Task: estimate the r2SCAN meta-GGA result for BeZn5SSe5 (Pm) (at 0.5 GPa).
Answer: calculated band gap 2.22 eV

Q: What does BLYP give for Cu3Al5 (Fmm2, No. 42) (on the lattice of Ag3Al5)?
A: The calculated band gap is 0.00 eV.

Task: estimate the r2SCAN+rVV10 result for MgAg2GeS4 (P-42m, No. 111).
Answer: calculated band gap 0.90 eV

Task: estimate the MGGAC result for Ce2N2S (P-3m1, No. 164) (on the lattice of Ce2N2Se).
Answer: calculated band gap 1.17 eV

Q: What does DD-PBE0 give for NaN3 (C2/m)?
A: The calculated band gap is 7.69 eV.

Task: estimate the DFT-LDA result for Be2SSe (P-4m2) (-1% biaxial strain in the (100) plane).
Answer: calculated band gap 2.29 eV

Task: estimate the B3LYP result for Y3CuO6 (P-1, No. 2).
Answer: calculated band gap 2.56 eV

Task: estimate the vdW-DF3-opt2 result for wurtzite BP.
Answer: calculated band gap 1.01 eV
In experiments on BP (F-43m), the band gap is 2.02 eV.